DFT results

When the Si-Si bond oxidation of SiH3-SiH3 (silicon cluster model) by HO2⁻ in aqueous solution (6 additional explicit waters, etchant concentration 1 mol L⁻¹, via a stepwise oxidation mechanism, not the lowest route located) is calculated with r2SCAN-D4/SMD//B3LYP-D4 (remark: this method missed its lab check), the Gibbs energy barrier at 25 °C (largest rise from the reactants or any minimum reached first) is 39.3 kJ/mol. We ran LC-ωPBE-D3(BJ)/SMD//B3LYP-D4 on reaction of aqueous F⁻ with the B(NH2)2–NHB(NH2)2 cluster (BN model) breaking the B–N bond (3 additional explicit water molecules, 1 M etchant, associative mechanism) (remark: this method missed its lab check) and found that its Gibbs energy barrier at 25 °C (largest rise from the reactants or any minimum reached first) is 127.2 kJ/mol and its log10 of the Eyring rate per bond in s⁻¹ (25 °C, 1 mol/L of etchant) is -9.5. When the aqueous cleavage of the Ge-Ge bond of Ge(OH)F2-GeH3 (a cluster model of germanium) by OH⁻ (3 further explicit waters, etchant at 1 mol/L, associative path) is calculated with r2SCAN-D4/SMD//B3LYP-D4 (remark: this method missed its lab check; ωB97M-V's barriers for Ge and SiGe are far above those from measured etch rates), the Gibbs energy barrier at 25 °C (largest rise from the reactants or any minimum reached first) is 121.9 kJ/mol and the log10 of the Eyring rate per bond in s⁻¹ (25 °C, 1 mol/L of etchant) is -8.6. When Ge–Ge bond cleavage by water in the Ge cluster model Ge(GeH3)(OH)F-GeH3 in the aqueous phase (alternative direct route with no adduct rather than the lowest route found, in neat water with 3 additional explicit waters) is calculated with r2SCAN-D4/SMD//B3LYP-D4 (remark: this method missed its lab check; ωB97M-V's barriers for Ge and SiGe are far above those from measured etch rates), the Gibbs energy barrier at 25 °C (largest rise from the reactants or any minimum reached first) is 134.7 kJ/mol. When the aqueous Al(OH)2(H2O)-NH2 + H3PO4 reaction (Al–N cleavage, AlN cluster model) (1 M etchant, 3 extra explicit solvent waters, competing path to the lowest found, bond from metal to incoming group forms first) is calculated with PBE0-D3(BJ)/SMD//B3LYP-D4 (remark: this method missed its lab check; the metal has fewer neighbors than in many solids, so may react far more easily than its film; the metal may hold too few waters; ωB97M-V's barriers on metals are below measured ones), the Gibbs energy barrier at 25 °C (largest rise from the reactants or any minimum reached first) is 39.3 kJ/mol. When the aqueous cleavage of the Ge-S bond of Ge(OH)3-SGeH3 (a cluster model of sulfur-passivated germanium) by HF (3 additional explicit water molecules, 1 M etchant, associative mechanism) is calculated with r2SCAN-D4/SMD//B3LYP-D4 (remark: this method missed its lab check), the Gibbs energy barrier at 25 °C (largest rise from the reactants or any minimum reached first) is 56.0 kJ/mol and the log10 of the Eyring rate per bond in s⁻¹ (25 °C, 1 mol/L of etchant) is 3.0. We ran PBE0-D3(BJ)/SMD//B3LYP-D4 on the aqueous cleavage of the Hf-O bond of Hf(OH)3-OHf(OH)3 (a cluster model of HfO2) by HF (1 further explicit water, etchant at 1 mol/L, a path on which the metal first binds the new group) (remark: this method missed its lab check; the metal has fewer neighbors than in many solids, so may react far more easily than its film; the metal may hold too few waters; ωB97M-V's barriers on metals are below measured ones; forms with a further bridge, which can be much lower, were left out) and found that its Gibbs energy barrier at 25 °C (largest rise from the reactants or any minimum reached first) is 61.6 kJ/mol and its log10 of the Eyring rate per bond in s⁻¹ (25 °C, 1 mol/L of etchant) is 2.0. We ran PBE0-D3(BJ)/SMD//B3LYP-D4 on F⁻-induced Mo–O bond scission in the MoO3 model cluster MoO2(OH)-OMoO2OH in water (6 extra explicit H2O, [etchant] = 1 M, incoming ligand coordinates to the metal first) (remark: this method missed its lab check; rough, as its top isn't a saddle; the metal has fewer neighbors than in many solids, so may react far more easily than its film; the metal may hold too few waters; ωB97M-V's barriers on metals are below measured ones; forms with a further bridge, which can be much lower, were left out) and found that its Gibbs energy barrier at 25 °C (largest rise from the reactants or any minimum reached first) is 30.4 kJ/mol and its log10 of the Eyring rate per bond in s⁻¹ (25 °C, 1 mol/L of etchant) is 7.5.